Calculated properties

compound  case  method  result
activated complex through which SiH2ClCH2CH3 and Zn(C2H5)2 exchange ligands in the gas phase to form SiH2(CH2CH3)2 and Zn(C2H5)Cl  on the singlet surface  ωB97X-D3(BJ)  breaking Si–Cl bond length 2.27 angstrom; Mayer bond index of the breaking Si···Cl bond 0.74; breaking Zn–C bond length 2.08 angstrom; Mayer bond index of the breaking Zn···C bond 0.57; r(Si–C) for the bond being formed 2.34 angstrom; Mayer bond order (MBO) of the Si–C bond being formed 0.49
reactant complex of the gas-phase addition W((CH3)3CN)2(N(CH3)2)2 + SiH2Cl2 → W(SiH2ClNC(CH3)3)((CH3)3CN)(N(CH3)2)2Cl  spin-zero state  ωB97X-D3(BJ)  length of the Si–Cl bond that is cleaved in the reaction 2.12 angstrom; MBO of the Si–Cl bond that breaks in the reaction 0.92; distance between the W and Cl atoms that become bonded in the reaction 2.95 angstrom; W-Cl MBO (bond formed on reaction) 0.24; distance between the Si and N atoms that become bonded in the reaction 3.52 angstrom; Si-N MBO (bond formed on reaction) 0.00